DFT results

1. orthorhombic Ca<sub>2</sub>LaPt<sub>3</sub> [#65]: r²SCAN bulk modulus 80 GPa
2. ZrTi2Ni4Sb4 [I-42m]: r²SCAN bulk modulus 122 GPa
3. Dy2S3 [Pnma]: r²SCAN bulk modulus 86 GPa
4. tetragonal ZrRh<sub>5</sub>Ga<sub>4</sub> [#123]: r²SCAN bulk modulus 204 GPa